Compound & Space group & Case & Method & Cell volume per atom [A^3/atom] \\
\hline
Ti$_3$W$_5$ & Im$\bar{3}$m & - & DFT (r2SCAN) & 15.8 \\
Mn4FeNi3 & Pmmm & +2% uniaxial strain along [010] & DFT (PBEsol) & 11.6 \\
Ca$_3$CuRh & P2$_1$/m & +1.6% biaxial strain parallel to (100) & MACE-MPA-0 (machine-learned potential) & 25.6 \\
IrRu$_3$Zr$_2$ & R$\bar{3}$m & - & DFT (PBEsol) & 16.1 \\
C$_5$HfTi$_3$W & R3m & - & PET-MAD-S 1.6 (machine-learned potential) & 10.7 \\
Hf$_2$O$_8$TiZr & P$\bar{4}$2m & +1% biaxial strain parallel to (001) & DFT (PBEsol) & 10.7 \\
Cs$_2$Cu$_2$Te$_4$Zr & C222 & -0.75% biaxial strain parallel to (001) & DFT (r2SCAN) & 33.9 \\
Cd$_3$Hg$_2$Se$_5$ & Imm2 & - & DFT-LDA & 27.8 \\